Simulation summary

Crystal	System	Method	Remark	Intra-adsorbate C–H bond length [angstrom]	Intra-adsorbate C–Si bond length [angstrom]	r_max(Si–H), adsorbate-internal bonds [angstrom]
SiH₃CH₃ adsorbed on (112)-oriented, Si-terminated tetragonal WSi₂ after prior adsorption of 6.4 Br atoms/nm²	periodic surface cell of 1.24 square nanometres	rev-vdW-DF2	the surface itself rearranges; the layer has a lower arrangement that the search missed	1.10	1.88	1.50